DFT results

r2SCAN gives Ag_{Ti} (site 2 of 3) in Ti₃WAl₂C₂ (space group #156) (1 out of 12) a cell parameter a of 3.030 Å, a unit-cell edge length c of 13.75 Å, an average bond length at the dopant site (3 nearest neighbors) of 2.440 Å and a relative change in volume per atom of 0.833 %.
HSE06 predicts that the Ba₄Sr₄Ca₅(100) surface (space group #87) (14.8 Å slab) has a mean density of states in a window of roughly ±0.2 eV centred on EF of 1.136 states/eV per atom.
LDA predicts that neutral V_{Zr} in a sheet of ZrSHBr (48 atoms/cell) (remark: doubtful) has an EA of 5.11 eV.
HSE06 predicts that MoPt3 (space group I4/mmm) has a mean density of states in a window of roughly ±0.2 eV centred on EF of 0.527 states/eV per atom and an average electron speed at the Fermi level of 5.897 10⁵ m/s.
HISS predicts that the ordered Ga₀.₄Al₀.₆P₀.₂As₀.₈(112̄0) surface (space group #160) (6.0 Å slab) has a calculated band-gap energy of 1.20 eV.
r2SCAN+rVV10 gives N_{C} in Fe₂CoGaC (space group #10) (1 out of 6) (remark: doubtful: it includes the strain energy of another functional's geometry) a substitution energy E_sub of -0.80 eV.
HSE06 gives Y_{Sc} in ScCuZnAl (space group #216) (1 out of 8) a mean density of states in a window of roughly ±0.4 eV centred on EF of 0.245 states/eV per atom.
PBEsol gives Sc₃ZrO (space group #8) a mean density of states in a window of roughly ±0.4 eV centred on EF of 1.075 states/eV per atom.
PBEsol gives Zr5Ge2Sb (space group Fmmm) a mean density of states in a window of roughly ±0.4 eV centred on EF of 0.864 states/eV per atom.
PBEsol predicts that Cu₅AgSn₂Sb₂ (space group #6) has a longitudinal sound velocity vl (polycrystalline) of 3.690 km/s, an isotropic aggregate VS of 1.313 km/s and a θD from the mean sound velocity of 171.7 K.
PBEsol predicts that neutral V_{Mg} in MgMnPd₆ (space group #107) (32 atoms/cell) has a mean density of states in a window of roughly ±0.4 eV centred on EF of 0.918 states/eV per atom, a spin polarisation near the Fermi level of 8.51 % and a maximum local spin moment of 3.952 μB.
HSE03 gives MgCd2SSe2 (space group Cmc21) a calculated band-gap energy of 2.23 eV.